Calculated properties

- matlockite-type PbFI, nanosheet, number of layers: 1: r2SCAN+rVV10 mean distance to the nearest neighbour 2.817 Å, height between the outermost atoms 6.135 Å, lattice constant a 4.173 Å